Computed values

Ni$_2$Ba$_2$Si (space group R$\bar{3}$m, rhombohedral) by r²SCAN+rVV10 → exfoliation energy normalised by in-plane area 52.1 meV/Å², exfoliation energy 148 meV per atom, density of states D(E$_F$) of the free-standing layer 0.77 per eV per atom, monolayer work function 2.95 eV, monolayer total magnetic moment 0.87 μB per formula unit
Ta$_2$MnS$_6$ (space group P$\bar{1}$, triclinic) by r²SCAN+rVV10 → exfoliation energy normalised by in-plane area 18.1 meV/Å², exfoliation energy 64 meV per atom, exfoliation energy relative to a lower-energy bulk stacking 20.0 meV/Å²
Rh$_2$BaF$_{12}$ (space group P$\bar{1}$, triclinic) by r²SCAN+rVV10 → exfoliation energy normalised by in-plane area 17.6 meV/Å², exfoliation energy 28 meV per atom, depth of the monolayer valence band maximum below the vacuum level 8.86 eV, single-layer electron affinity 8.49 eV
GaInBa$_3$ (space group Cmcm, orthorhombic) by r²SCAN+rVV10 → exfoliation energy normalised by in-plane area 37.6 meV/Å², exfoliation energy 132 meV per atom, density of states D(E$_F$) of the free-standing layer 0.70 per eV per atom, monolayer work function 2.50 eV, geometric thickness of one layer (without vdW radii) 7.86 Å
WO$_8$P$_2$ (space group Pnma, orthorhombic) by r²SCAN+rVV10 → exfoliation energy normalised by in-plane area 36.6 meV/Å², exfoliation energy 57 meV per atom, depth of the monolayer valence band maximum below the vacuum level 9.69 eV, single-layer electron affinity 7.19 eV
CrCu$_2$S$_4$ (space group P$\bar{4}$2m, tetragonal) by r²SCAN+rVV10 → exfoliation energy normalised by in-plane area 19.9 meV/Å², exfoliation energy 77 meV per atom, exfoliation energy relative to a lower-energy bulk stacking 21.8 meV/Å², depth of the monolayer valence band maximum below the vacuum level 5.57 eV
Ba2NiCu2 (space group R-3m) by r²SCAN+rVV10 → exfoliation energy normalised by in-plane area 46.2 meV/Å², exfoliation energy 140 meV per atom, density of states D(E$_F$) of the free-standing layer 0.76 per eV per atom, monolayer work function 2.76 eV, monolayer total magnetic moment 0.42 μB per formula unit
BiOBr (space group P4/nmm, tetragonal) by r²SCAN+rVV10 → exfoliation energy normalised by in-plane area 19.6 meV/Å², exfoliation energy 50 meV per atom, depth of the monolayer valence band maximum below the vacuum level 7.56 eV
PbI$_2$ (space group R$\bar{3}$m, rhombohedral) by r²SCAN+rVV10 → exfoliation energy normalised by in-plane area 11.3 meV/Å², exfoliation energy 68 meV per atom, depth of the monolayer valence band maximum below the vacuum level 6.62 eV
VTeS (space group P3m1, trigonal) by r²SCAN+rVV10 → exfoliation energy normalised by in-plane area 23.4 meV/Å², exfoliation energy 81 meV per atom, density of states D(E$_F$) of the free-standing layer 0.29 per eV per atom, valence–conduction band overlap in the monolayer 0.68 eV, vacuum level shift ΔE$_{vac}$ across the layer 0.84 eV
GdOBr (space group P4/nmm, tetragonal) by r²SCAN+rVV10 → exfoliation energy normalised by in-plane area 18.9 meV/Å², exfoliation energy 47 meV per atom, depth of the monolayer valence band maximum below the vacuum level 7.52 eV, single-layer electron affinity 3.07 eV, geometric thickness of one layer (without vdW radii) 5.61 Å
PaO$_2$Cl (space group Cmcm, orthorhombic) by r²SCAN+rVV10 → exfoliation energy normalised by in-plane area 14.4 meV/Å², exfoliation energy 30 meV per atom, depth of the monolayer valence band maximum below the vacuum level 8.21 eV
Tl2CN2 (space group P-1) by r²SCAN+rVV10 → exfoliation energy normalised by in-plane area 21.7 meV/Å², exfoliation energy 77 meV per atom, depth of the monolayer valence band maximum below the vacuum level 4.79 eV, single-layer electron affinity 2.50 eV
IrSr$_2$C (space group Immm, orthorhombic) by r²SCAN+rVV10 → exfoliation energy normalised by in-plane area 47.3 meV/Å², exfoliation energy 183 meV per atom, density of states D(E$_F$) of the free-standing layer 0.76 per eV per atom, monolayer work function 3.02 eV, geometric thickness of one layer (without vdW radii) 3.47 Å
VPtTe$_4$ (space group P2/m, monoclinic) by r²SCAN+rVV10 → exfoliation energy normalised by in-plane area 27.8 meV/Å², exfoliation energy 125 meV per atom, exfoliation energy E$_{exf}$ with the layer frozen at its bulk geometry 34.8 meV/Å², density of states D(E$_F$) of the free-standing layer 0.49 per eV per atom, monolayer work function 5.19 eV
Sn$_2$BaSb$_2$ (space group R$\bar{3}$m, rhombohedral) by r²SCAN+rVV10 → exfoliation energy normalised by in-plane area 12.8 meV/Å², exfoliation energy 45 meV per atom, exfoliation energy relative to a lower-energy bulk stacking 41.9 meV/Å²
C$_5$H$_7$AgO$_2$ (space group P2$_1$/c, monoclinic) by r²SCAN+rVV10 → exfoliation energy normalised by in-plane area 12.5 meV/Å², exfoliation energy 11 meV per atom, depth of the monolayer valence band maximum below the vacuum level 4.55 eV, single-layer electron affinity 1.75 eV
AlSe (space group R$\bar{3}$m, rhombohedral) by r²SCAN+rVV10 → exfoliation energy normalised by in-plane area 14.5 meV/Å², exfoliation energy 44 meV per atom, depth of the monolayer valence band maximum below the vacuum level 6.03 eV, single-layer electron affinity 3.62 eV
LaO$_4$N (space group Pcca, orthorhombic) by r²SCAN+rVV10 → exfoliation energy normalised by in-plane area 29.7 meV/Å², exfoliation energy 42 meV per atom, depth of the monolayer valence band maximum below the vacuum level 8.41 eV, single-layer electron affinity 4.61 eV
CaLaNi2 (space group R3m) by r²SCAN+rVV10 → exfoliation energy normalised by in-plane area 64.7 meV/Å², exfoliation energy 226 meV per atom, density of states D(E$_F$) of the free-standing layer 0.88 per eV per atom, vacuum level shift ΔE$_{vac}$ across the layer 0.03 eV, monolayer total magnetic moment 0.89 μB per formula unit
InYSe$_3$ (space group R3m, rhombohedral) by r²SCAN+rVV10 → exfoliation energy normalised by in-plane area 23.2 meV/Å², exfoliation energy 69 meV per atom, exfoliation energy relative to a lower-energy bulk stacking 24.2 meV/Å², vacuum level shift ΔE$_{vac}$ across the layer 2.00 eV, geometric thickness of one layer (without vdW radii) 6.76 Å
Sb$_2$AsS$_2$ (space group C2/m, monoclinic) by r²SCAN+rVV10 → exfoliation energy normalised by in-plane area 31.9 meV/Å², exfoliation energy 144 meV per atom, depth of the monolayer valence band maximum below the vacuum level 4.63 eV
PaOBr (space group C2/m, monoclinic) by r²SCAN+rVV10 → exfoliation energy normalised by in-plane area 15.7 meV/Å², exfoliation energy 35 meV per atom, depth of the monolayer valence band maximum below the vacuum level 4.10 eV
NaH$_4$I (space group Immm, orthorhombic) by r²SCAN+rVV10 (remark: The exfoliation energy lies outside the usual range, so it may be wrong) → exfoliation energy normalised by in-plane area 3.6 meV/Å², exfoliation energy 12 meV per atom, depth of the monolayer valence band maximum below the vacuum level 5.85 eV, single-layer electron affinity 0.65 eV
LiReO2F4 (space group P-421m) by r²SCAN+rVV10 → exfoliation energy normalised by in-plane area 18.8 meV/Å², exfoliation energy 25 meV per atom, depth of the monolayer valence band maximum below the vacuum level 9.44 eV
CrPSe2S2 (space group C2/m) by r²SCAN+rVV10 → exfoliation energy normalised by in-plane area 16.9 meV/Å², exfoliation energy 57 meV per atom, depth of the monolayer valence band maximum below the vacuum level 5.64 eV, single-layer electron affinity 4.67 eV
IrCrTe$_4$ (space group C2/m, monoclinic) by r²SCAN+rVV10 → exfoliation energy normalised by in-plane area 29.5 meV/Å², exfoliation energy 129 meV per atom, exfoliation energy E$_{exf}$ with the layer frozen at its bulk geometry 41.2 meV/Å², exfoliation energy relative to a lower-energy bulk stacking 30.4 meV/Å², density of states D(E$_F$) of the free-standing layer 0.43 per eV per atom
Al$_2$Mg$_2$S$_5$ (space group P$\bar{3}$m1, trigonal) by r²SCAN+rVV10 → exfoliation energy normalised by in-plane area 15.3 meV/Å², exfoliation energy 20 meV per atom, depth of the monolayer valence band maximum below the vacuum level 5.57 eV, single-layer electron affinity 3.06 eV
TaSb$_3$S$_8$ (space group R$\bar{3}$m, rhombohedral) by r²SCAN+rVV10 → exfoliation energy normalised by in-plane area 16.4 meV/Å², exfoliation energy 65 meV per atom, exfoliation energy relative to a lower-energy bulk stacking 17.2 meV/Å², density of states D(E$_F$) of the free-standing layer 0.34 per eV per atom, monolayer work function 5.73 eV
BiSbI6 (space group C2) by r²SCAN+rVV10 → exfoliation energy normalised by in-plane area 12.0 meV/Å², exfoliation energy 73 meV per atom, exfoliation energy relative to a lower-energy bulk stacking 12.3 meV/Å²
Sm(NH$_2$SO$_3$)$_3$·H$_2$O (space group P$\bar{1}$, triclinic) by r²SCAN+rVV10 (remark: 4f levels left out) → exfoliation energy normalised by in-plane area 25.2 meV/Å², exfoliation energy 31 meV per atom, depth of the monolayer valence band maximum below the vacuum level 7.19 eV, single-layer electron affinity 1.41 eV, geometric thickness of one layer (without vdW radii) 7.59 Å
BaSr3Pt (space group I4mm) by r²SCAN+rVV10 → exfoliation energy normalised by in-plane area 57.8 meV/Å², exfoliation energy 423 meV per atom, vacuum level shift ΔE$_{vac}$ across the layer 0.16 eV, geometric thickness of one layer (without vdW radii) 5.97 Å, monolayer strain on release from the crystal -2.4 %